- U$_2$SiSb (C2/m): DFT-r2SCAN (remark: the magnetic order is undecided) lead of parallel spins over the best other order -29 meV per magnetic atom
- TlCl3 (Pnnm), (101) surface: r2SCAN+rVV10 surface energy 0.2 J/m²
- ZrNI (R-3m): r2SCAN+rVV10 net moment 0.0 μB per atom
- VO(AsO$_4$) (vanadyl arsenate) (P4/n), neutral O-site vacancy, O-rich: DFT-r2SCAN defect formation energy 2.1 eV